Ti<sub>3</sub>Nb<sub>2</sub>B<sub>4</sub>C<sub>4</sub>(0001) slab in R-3m by PBEsol → specific surface energy 1.92 J/m²
Ba<sub>2</sub>HfSnS<sub>6</sub>(10-1) slab in P2<sub>1</sub>/c by r²SCAN+rVV10 → specific surface energy 0.52 J/m²
YHfPt<sub>6</sub>(01-12) slab in R-3m by r²SCAN → specific surface energy 1.90 J/m²
PbIn<sub>15</sub>Se<sub>8</sub>S<sub>16</sub>(010) slab in Pm by r²SCAN (remark: perhaps lowered by a distortion) → specific surface energy 0.42 J/m²
Na<sub>6</sub>WSiS<sub>8</sub>(101) slab in I-4 by r²SCAN → specific surface energy 0.28 J/m²
CsCa<sub>3</sub>O(104) slab in P4/nmm by r²SCAN (remark: perhaps lowered by a distortion) → specific surface energy 0.14 J/m²
Pd<sub>8</sub>Cu<sub>7</sub>In<sub>3</sub>(331) slab in Cmmm by r²SCAN+rVV10 → specific surface energy 1.61 J/m²
ZrGa<sub>2</sub>(116) slab in I4<sub>1</sub>/amd by r²SCAN → specific surface energy 1.36 J/m²
La7Nb in Fm-3m, (111) surface by LDA → specific surface energy 0.70 J/m²
TiTa<sub>2</sub>Nb<sub>2</sub>Ni<sub>14</sub>Te(001) slab in P-4m2, no spin by r²SCAN → specific surface energy 0.06 J/m²
ErIr2Al3 in P6/mmm, (10-10) slab by r²SCAN → specific surface energy 1.70 J/m²
Ba<sub>3</sub>GeO(100) slab in Pnma by r²SCAN+rVV10 → specific surface energy 0.58 J/m²
Sr3Zn2Sc2As2O5 in I4/mmm, (103) surface by r²SCAN → specific surface energy 0.89 J/m²
In<sub>2</sub>Ge<sub>2</sub>S<sub>5</sub>(011) slab in Pna2<sub>1</sub> by r²SCAN → specific surface energy 0.36 J/m²
Y<sub>3</sub>Zr<sub>2</sub>Sn<sub>2</sub>Ge(110) slab in Cmcm by r²SCAN → specific surface energy 1.33 J/m²
Li2Ba2AgAsTe2 in P3m1, (11-20) slab by r²SCAN+rVV10 → specific surface energy 0.63 J/m²